Simulation summary

α-gallium nitride, In–Be defect pair (In_Ga–Be_i), charge +2, atom: In with 4 N at 2.09 to 2.21 Å, part of the defect by r²SCAN -> ground-state Bader charge of In 1.57 e
bare bixbyite In2O3(111), surface In atom (bonded to 5 O, and to N of the adsorbate; 1.2 Å below the adsorbate-free surface's top heavy atom) beside intact adsorbed SiMe3(NMe2), coverage 0.56 per nm² by r²SCAN on r²SCAN+rVV10 geometries -> ground-state Bader charge of In 1.90 e, In Bader charge (core-hole state, incl. hole charge) 2.31 e
zinc-blende InP (F-43m), Mg on In's site next to N on P's site, charge -1, atom: In with 1 N at 2.23 Å and 3 P at 2.59 to 2.60 Å, 2.2 Å from the defect by r²SCAN -> ground-state Bader charge of In 0.96 e, Bader charge difference Δq of In (defective minus pristine crystal) 0.14 e